First-principles data

crystal  space group  functional  result
NaAlO2  Pna21  r2SCAN+rVV10  energy separation to the next conduction band at the CBM 3.71 eV; smallest energy separation to the next band among states near the valence band maximum 0.00 eV; hole effective mass in the lightest direction 3.75 m_0; hole effective mass in the heaviest direction 7.24 m_0; abs(Ev↑ − Ev↓) 0.00 eV; vertical energy spacing from the valence band edge to the next band below 0.00 eV
NaTbO2  I41/amd  r2SCAN  energy separation to the next conduction band at the CBM 0.07 eV; smallest energy separation to the next band among states near the valence band maximum 0.00 eV; hole effective mass in the lightest direction 0.65 m_0; abs(Ev↑ − Ev↓) 0.00 eV; vertical energy spacing from the valence band edge to the next band below 0.00 eV
CsSmCdSe3  Cmcm  r2SCAN+rVV10  energy separation to the next conduction band at the CBM 0.26 eV; smallest energy separation to the next band among states near the valence band maximum 0.01 eV; hole effective mass in the lightest direction 0.39 m_0; hole effective mass in the heaviest direction 2.74 m_0; abs(Ev↑ − Ev↓) 0.00 eV; vertical energy spacing from the valence band edge to the next band below 0.09 eV
C₃In₂N₆  R-3c, rhombohedral  r2SCAN  energy separation to the next conduction band at the CBM 1.22 eV; smallest energy separation to the next band among states near the valence band maximum 0.00 eV; hole effective mass in the lightest direction 2.23 m_0; hole effective mass in the heaviest direction 3.32 m_0; abs(Ev↑ − Ev↓) 0.00 eV; vertical energy spacing from the valence band edge to the next band below 0.12 eV
orthorhombic lanthanum indate  Pnma, orthorhombic  r2SCAN+rVV10  energy separation to the next conduction band at the CBM 1.82 eV; smallest energy separation to the next band among states near the valence band maximum 0.00 eV; hole effective mass in the lightest direction 0.72 m_0; hole effective mass in the heaviest direction 6.00 m_0; abs(Ev↑ − Ev↓) 0.00 eV; vertical energy spacing from the valence band edge to the next band below 0.15 eV
Cu₇PS₆  P2₁3, cubic  r2SCAN  energy separation to the next conduction band at the CBM 0.75 eV; smallest energy separation to the next band among states near the valence band maximum 0.00 eV; hole effective mass in the lightest direction 5.14 m_0; hole effective mass in the heaviest direction 5.14 m_0; abs(Ev↑ − Ev↓) 0.00 eV; vertical energy spacing from the valence band edge to the next band below 0.02 eV
O₇Sc₂Ti₂  I-4, tetragonal  r2SCAN+rVV10  energy separation to the next conduction band at the CBM 0.20 eV; smallest energy separation to the next band among states near the valence band maximum 0.17 eV; hole effective mass in the lightest direction 1.20 m_0; hole effective mass in the heaviest direction 1.75 m_0; abs(Ev↑ − Ev↓) 0.00 eV; vertical energy spacing from the valence band edge to the next band below 0.26 eV
inverse spinel Zn2SnO4  Imma  r2SCAN+rVV10  energy separation to the next conduction band at the CBM 3.39 eV; smallest energy separation to the next band among states near the valence band maximum 0.23 eV; hole effective mass in the lightest direction 0.78 m_0; abs(Ev↑ − Ev↓) 0.00 eV; vertical energy spacing from the valence band edge to the next band below 0.31 eV
MoO₆Sc₂  P4₂/mnm, tetragonal  r2SCAN+rVV10  energy separation to the next conduction band at the CBM 0.02 eV; smallest energy separation to the next band among states near the valence band maximum 0.26 eV; hole effective mass in the lightest direction 1.99 m_0; hole effective mass in the heaviest direction 2.39 m_0; abs(Ev↑ − Ev↓) 0.00 eV; vertical energy spacing from the valence band edge to the next band below 0.58 eV
MgTe₃Zn₂  Cc, monoclinic  r2SCAN+rVV10  energy separation to the next conduction band at the CBM 0.44 eV; smallest energy separation to the next band among states near the valence band maximum 0.00 eV; hole effective mass in the lightest direction 0.49 m_0; hole effective mass in the heaviest direction 0.74 m_0; abs(Ev↑ − Ev↓) 0.00 eV; vertical energy spacing from the valence band edge to the next band below 0.02 eV
Li₂S₃Zr  C2/m, monoclinic  r2SCAN+rVV10  energy separation to the next conduction band at the CBM 0.69 eV; smallest energy separation to the next band among states near the valence band maximum 0.00 eV; hole effective mass in the lightest direction 0.66 m_0; hole effective mass in the heaviest direction 1.15 m_0; abs(Ev↑ − Ev↓) 0.00 eV; vertical energy spacing from the valence band edge to the next band below 0.01 eV
NaGaO₂ (sodium gallate)  Pna2₁, orthorhombic  r2SCAN+rVV10  energy separation to the next conduction band at the CBM 3.76 eV; smallest energy separation to the next band among states near the valence band maximum 0.00 eV; hole effective mass in the lightest direction 1.53 m_0; hole effective mass in the heaviest direction 6.62 m_0; abs(Ev↑ − Ev↓) 0.00 eV; vertical energy spacing from the valence band edge to the next band below 0.05 eV
dolomite-type B₂O₆SnSr  R-3, rhombohedral  r2SCAN  energy separation to the next conduction band at the CBM 2.84 eV; smallest energy separation to the next band among states near the valence band maximum 0.08 eV; hole effective mass in the lightest direction 2.90 m_0; hole effective mass in the heaviest direction 9.20 m_0; abs(Ev↑ − Ev↓) 0.00 eV; vertical energy spacing from the valence band edge to the next band below 0.34 eV
AsNaS₂  P2₁/c, monoclinic  r2SCAN  energy separation to the next conduction band at the CBM 1.68 eV; smallest energy separation to the next band among states near the valence band maximum 0.11 eV; hole effective mass in the lightest direction 1.14 m_0; hole effective mass in the heaviest direction 2.25 m_0; abs(Ev↑ − Ev↓) 0.00 eV; vertical energy spacing from the valence band edge to the next band below 0.38 eV
ilmenite-type magnesium metastannate  R-3, rhombohedral  r2SCAN+rVV10  energy separation to the next conduction band at the CBM 3.30 eV; smallest energy separation to the next band among states near the valence band maximum 0.01 eV; hole effective mass in the lightest direction 2.46 m_0; hole effective mass in the heaviest direction 3.18 m_0; abs(Ev↑ − Ev↓) 0.00 eV; vertical energy spacing from the valence band edge to the next band below 0.17 eV
rock salt quicklime  Fm-3m, cubic  r2SCAN+rVV10  energy separation to the next conduction band at the CBM 4.76 eV; smallest energy separation to the next band among states near the valence band maximum 0.00 eV; hole effective mass in the lightest direction 1.39 m_0; hole effective mass in the heaviest direction 1.39 m_0; abs(Ev↑ − Ev↓) 0.00 eV; vertical energy spacing from the valence band edge to the next band below 0.00 eV
zinc aluminate spinel  -  r2SCAN  energy separation to the next conduction band at the CBM 3.43 eV; smallest energy separation to the next band among states near the valence band maximum 0.00 eV; hole effective mass in the lightest direction 1.83 m_0; hole effective mass in the heaviest direction 1.83 m_0; abs(Ev↑ − Ev↓) 0.00 eV; vertical energy spacing from the valence band edge to the next band below 0.00 eV
Bi2MnSe4  C2/m  r2SCAN+rVV10  energy separation to the next conduction band at the CBM 0.28 eV; smallest energy separation to the next band among states near the valence band maximum 0.11 eV; hole effective mass in the lightest direction 0.50 m_0; hole effective mass in the heaviest direction 0.90 m_0; abs(Ev↑ − Ev↓) 0.00 eV; vertical energy spacing from the valence band edge to the next band below 0.20 eV
AuCuGa₂O₄  P-6m2, hexagonal  r2SCAN  energy separation to the next conduction band at the CBM 1.70 eV; smallest energy separation to the next band among states near the valence band maximum 0.20 eV; hole effective mass in the lightest direction 0.49 m_0; hole effective mass in the heaviest direction 29.05 m_0; abs(Ev↑ − Ev↓) 0.00 eV; vertical energy spacing from the valence band edge to the next band below 0.30 eV
CoGaLa₂O₆  R-3, rhombohedral  r2SCAN+rVV10  energy separation to the next conduction band at the CBM 1.39 eV; smallest energy separation to the next band among states near the valence band maximum 0.07 eV; hole effective mass in the lightest direction 3.75 m_0; hole effective mass in the heaviest direction 5.06 m_0; abs(Ev↑ − Ev↓) 0.00 eV; vertical energy spacing from the valence band edge to the next band below 0.19 eV
Na₂P₂Ti  Ibam, orthorhombic  r2SCAN  energy separation to the next conduction band at the CBM 0.18 eV; smallest energy separation to the next band among states near the valence band maximum 0.77 eV; hole effective mass in the lightest direction 0.32 m_0; hole effective mass in the heaviest direction 9.12 m_0; abs(Ev↑ − Ev↓) 0.00 eV; vertical energy spacing from the valence band edge to the next band below 1.06 eV
cubic sodium selenoantimonate  -  r2SCAN  energy separation to the next conduction band at the CBM 2.18 eV; smallest energy separation to the next band among states near the valence band maximum 0.00 eV; hole effective mass in the lightest direction 1.29 m_0; hole effective mass in the heaviest direction 1.29 m_0; abs(Ev↑ − Ev↓) 0.00 eV; vertical energy spacing from the valence band edge to the next band below 0.00 eV
Ba₃Hf₂O₇  I4/mmm, tetragonal  r2SCAN+rVV10  energy separation to the next conduction band at the CBM 0.05 eV; smallest energy separation to the next band among states near the valence band maximum 0.00 eV; hole effective mass in the lightest direction 1.25 m_0; hole effective mass in the heaviest direction 4.82 m_0; abs(Ev↑ − Ev↓) 0.00 eV; vertical energy spacing from the valence band edge to the next band below 0.26 eV
Cd₂CuInS₄  I-42m, tetragonal  r2SCAN  energy separation to the next conduction band at the CBM 2.15 eV; smallest energy separation to the next band among states near the valence band maximum 0.00 eV; hole effective mass in the lightest direction 1.16 m_0; hole effective mass in the heaviest direction 1.31 m_0; abs(Ev↑ − Ev↓) 0.00 eV; vertical energy spacing from the valence band edge to the next band below 0.06 eV
Au₂O₃Sn  P2₁2₁2₁, orthorhombic  r2SCAN  energy separation to the next conduction band at the CBM 0.16 eV; smallest energy separation to the next band among states near the valence band maximum 0.02 eV; hole effective mass in the lightest direction 1.19 m_0; hole effective mass in the heaviest direction 2.15 m_0; abs(Ev↑ − Ev↓) 0.00 eV; vertical energy spacing from the valence band edge to the next band below 0.15 eV
Cd3BeS4  I-42m  r2SCAN  energy separation to the next conduction band at the CBM 1.63 eV; smallest energy separation to the next band among states near the valence band maximum 0.00 eV; hole effective mass in the lightest direction 0.83 m_0; hole effective mass in the heaviest direction 0.90 m_0; abs(Ev↑ − Ev↓) 0.00 eV; vertical energy spacing from the valence band edge to the next band below 0.00 eV
half-Heusler TiPtSn  F-43m  r2SCAN  energy separation to the next conduction band at the CBM 0.06 eV; smallest energy separation to the next band among states near the valence band maximum 0.00 eV; hole effective mass in the lightest direction 1.23 m_0; hole effective mass in the heaviest direction 1.23 m_0; abs(Ev↑ − Ev↓) 0.00 eV; vertical energy spacing from the valence band edge to the next band below 0.00 eV
SrAl₂S₄ (strontium thioaluminate)  Cccm, orthorhombic  r2SCAN  energy separation to the next conduction band at the CBM 0.22 eV; smallest energy separation to the next band among states near the valence band maximum 0.00 eV; hole effective mass in the lightest direction 0.62 m_0; hole effective mass in the heaviest direction 1.72 m_0; abs(Ev↑ − Ev↓) 0.00 eV; vertical energy spacing from the valence band edge to the next band below 0.00 eV
As₂O₆Pb  P-31m, trigonal  r2SCAN+rVV10  energy separation to the next conduction band at the CBM 2.24 eV; smallest energy separation to the next band among states near the valence band maximum 1.42 eV; hole effective mass in the lightest direction 0.39 m_0; hole effective mass in the heaviest direction 0.95 m_0; abs(Ev↑ − Ev↓) 0.00 eV; vertical energy spacing from the valence band edge to the next band below 1.63 eV
Na₂O₄RhZn  P2/c, monoclinic  a calculation of effective masses (r2SCAN on HSE06's structure, without spin-orbit coupling)  energy separation to the next conduction band at the CBM 0.12 eV; smallest energy separation to the next band among states near the valence band maximum 0.00 eV; hole effective mass in the lightest direction 2.69 m_0; abs(Ev↑ − Ev↓) 0.00 eV; vertical energy spacing from the valence band edge to the next band below 0.25 eV
GaInS₃  P6₁, hexagonal  r2SCAN+rVV10  energy separation to the next conduction band at the CBM 0.44 eV; smallest energy separation to the next band among states near the valence band maximum 0.00 eV; hole effective mass in the lightest direction 1.82 m_0; hole effective mass in the heaviest direction 4.58 m_0; abs(Ev↑ − Ev↓) 0.00 eV; vertical energy spacing from the valence band edge to the next band below 0.04 eV
Ca₄O₅Zn  C2/m, monoclinic  r2SCAN  energy separation to the next conduction band at the CBM 1.70 eV; smallest energy separation to the next band among states near the valence band maximum 0.00 eV; hole effective mass in the lightest direction 1.37 m_0; hole effective mass in the heaviest direction 14.25 m_0; abs(Ev↑ − Ev↓) 0.00 eV; vertical energy spacing from the valence band edge to the next band below 0.13 eV